GGA-PBE run on SnGeO2, freestanding sheet, uniaxially strained by -1.2% along a shortest lattice vector (remark: doubtful) finished: shortest bond length from Ge to its first coordination sphere = 1.927 Å
GGA-PBEsol run on Si2GeO6 in C2, monoclinic, +2.25% isotropic strain within the (001) plane (remark: doubtful) finished: shortest bond length from Ge to its first coordination sphere = 1.759 Å, longest Ge bond length in the first coordination shell = 1.760 Å
DFT-LDA run on Ge2SiN4 in P21/m, monoclinic finished: shortest bond length from Ge to its first coordination sphere = 1.815 Å, longest Ge bond length in the first coordination shell = 1.845 Å
GGA-PBE run on Ni8GeSi7 in Pm, monoclinic finished: shortest bond length from Ge to its first coordination sphere = 2.348 Å, longest Ge bond length in the first coordination shell = 2.729 Å